Simulation summary

crystal, case, method, remark, most stable charge state for E_F at the valence band maximum of orthorhombic Hf₀.₅Zr₀.₅O₂ [e], thermodynamically stable charge state at E_F = E_CBM of orthorhombic Hf₀.₅Zr₀.₅O₂ [e]
an O vacancy with added 2 H near the interface of orthorhombic Hf0.5Zr0.5O2(100) on amorphous SiO2, 0.7 Å into the orthorhombic Hf0.5Zr0.5O2 from interface 1, r2SCAN, one site in one model; shallow levels aren't counted; the passivant doesn't stay bonded at the defect; its depth differs with its charge, 4, 0.00